Simulation summary

H-covered Si(111) with one adatom bound to each topmost Si, etch step (*Si)SiBr3 + H2O(g) → *SiH + SiBr3(OH)(g) (H2O breaking the last Si-Si back bond), 1.15 nm² supercell by r2SCAN+rVV10 (remark: not checked against measurements) => reactant adsorption energy (negative if bound) -0.22 eV, overall reaction energy (isolated reactants to isolated products) -0.59 eV, energy of the adsorbed products relative to the separated reactants -0.91 eV, energy required to desorb the volatile reaction product 0.32 eV
α-cristobalite SiO2(101) with 4.9 single silanols per nm², etch step (*O)3SiF + HBr(g) → (*O)2SiBrF + *OH (HBr breaking the Si-O back bond), 1.63 nm² cell by r2SCAN+rVV10 (remark: not checked against measurements) => reactant adsorption energy (negative if bound) -0.31 eV, ΔE_rxn from isolated reactants to product 0.83 eV, ΔE_r for the best of the sites examined (separated reactants to product) 0.14 eV